When a single Cu adatom on a pseudomorphic Zn monolayer on Cu(100) is calculated with RPBE (remark: not checked against measurements; the added element's arrangement is assumed), the adatom migration barrier for hopping in the most favorable direction is 0.390 eV and the surface exchange barrier is 0.414 eV. We ran RPBE on a single W adatom on a pseudomorphic Mo bilayer on W(110) (remark: not checked against measurements; the added element's arrangement is assumed) and found that its adatom migration barrier for hopping in the most favorable direction is 0.710 eV.